Calculated properties

compound; symmetry; system; theory; remark; surface formation energy [J m-2]
Ga2SnTe; I-42d; (110) surface, 6.5 Å film; LDA; doubtful: it includes the strain energy of another functional's geometry; 0.61